DFT results

Fr<sub>2</sub>AgBiCl<sub>6</sub> (space group Fm-3m, no. 225)
functional: r2SCAN+rVV10 shifted to the HSE06 gap
direct-transition absorption onset at α = 10 × 10⁴ cm⁻¹: 3.84 eV
optical absorption coefficient for vertical transitions at a wavelength of 589 nm: 0.00 per μm
ideal solar cell efficiency for a 0.5 μm thick absorber with direct absorption only: 0.1 %

spinel LiGaCr<sub>4</sub>O<sub>8</sub>
functional: r2SCAN+U shifted to the HSE06 gap
direct-transition absorption onset at α = 10 × 10⁴ cm⁻¹: 5.08 eV
optical absorption coefficient for vertical transitions at a wavelength of 589 nm: 0.00 per μm
ideal solar cell efficiency for a 0.5 μm thick absorber with direct absorption only: 0.0 %

Ba<sub>8</sub>CaB<sub>6</sub>N<sub>12</sub> (space group Pm-3m, no. 221)
functional: r2SCAN shifted to the HSE06 gap
direct-transition absorption onset at α = 10 × 10⁴ cm⁻¹: 3.98 eV
optical absorption coefficient for vertical transitions at a wavelength of 589 nm: 0.00 per μm
ideal solar cell efficiency for a 0.5 μm thick absorber with direct absorption only: 0.5 %

Rb<sub>2</sub>As<sub>3</sub> (space group Fmmm, no. 69)
functional: r2SCAN+rVV10 shifted to the HSE06 gap
direct-transition absorption onset at α = 10 × 10⁴ cm⁻¹: 1.62 eV
ideal solar cell efficiency for a 0.5 μm thick absorber with direct absorption only: 24.8 %

MgSc<sub>2</sub>O<sub>4</sub> (space group Fd-3m, no. 227)
functional: r2SCAN shifted to the HSE06 gap
direct-transition absorption onset at α = 10 × 10⁴ cm⁻¹: 6.27 eV
optical absorption coefficient for vertical transitions at a wavelength of 589 nm: 0.00 per μm
ideal solar cell efficiency for a 0.5 μm thick absorber with direct absorption only: 0.0 %

calcium nitride fluoride (space group Fd-3m, no. 227)
functional: r2SCAN shifted to the HSE06 gap
direct-transition absorption onset at α = 10 × 10⁴ cm⁻¹: 3.59 eV
optical absorption coefficient for vertical transitions at a wavelength of 589 nm: 0.00 per μm
ideal solar cell efficiency for a 0.5 μm thick absorber with direct absorption only: 4.1 %

LiTi2Cl6 (space group C2/m)
functional: r2SCAN+U+rVV10 shifted to the HSE06 gap
direct-transition absorption onset at α = 10 × 10⁴ cm⁻¹: 1.22 eV

Ba2AgO3 (space group Immm)
functional: r2SCAN shifted to the HSE06 gap
direct-transition absorption onset at α = 10 × 10⁴ cm⁻¹: 1.31 eV

Na<sub>6</sub>FeF<sub>8</sub> (space group Immm, no. 71)
functional: r2SCAN+U shifted to the HSE06 gap
direct-transition absorption onset at α = 10 × 10⁴ cm⁻¹: 8.07 eV
optical absorption coefficient for vertical transitions at a wavelength of 589 nm: 0.00 per μm
ideal solar cell efficiency for a 0.5 μm thick absorber with direct absorption only: 0.0 %

Rb<sub>2</sub>UZrO<sub>6</sub> (space group Fm-3m, no. 225)
functional: r2SCAN shifted to the HSE06 gap
direct-transition absorption onset at α = 10 × 10⁴ cm⁻¹: 4.39 eV
optical absorption coefficient for vertical transitions at a wavelength of 589 nm: 0.00 per μm
ideal solar cell efficiency for a 0.5 μm thick absorber with direct absorption only: 0.1 %

BaSbS<sub>2</sub>F (space group P4/nmm, no. 129)
functional: r2SCAN shifted to the HSE06 gap
direct-transition absorption onset at α = 10 × 10⁴ cm⁻¹: 1.10 eV
optical absorption coefficient for vertical transitions at a wavelength of 589 nm: 51 per μm
ideal solar cell efficiency for a 0.5 μm thick absorber with direct absorption only: 23.6 %

FrLiMoO4 (space group F-43m)
functional: r2SCAN+U shifted to the HSE06 gap
direct-transition absorption onset at α = 10 × 10⁴ cm⁻¹: 6.01 eV
optical absorption coefficient for vertical transitions at a wavelength of 589 nm: 0.00 per μm
ideal solar cell efficiency for a 0.5 μm thick absorber with direct absorption only: 0.0 %